rutile SnO2 [P42/mnm], at 600 K by r²SCAN => frequency below which heat is carried (50%) 105 cm-1, frequency below which heat is carried (90%) 250 cm-1